Computed values

Si: the Si(001) surface with 1 N, 3 P and 2 H added, and 3 Si removed, structure 0bf44b was studied in r²SCAN, where its energy from the start equals 0.17 eV.